compound; space group; method; remark; energy relative to the composition-weighted average of Y₃InN₄ and Y₃InP₄ in their Pm-3m forms [meV/atom]
Y3InP3N; P4/mmm; PBEsol; doubtful: the cell and its end members may not have kept one structure; 224.9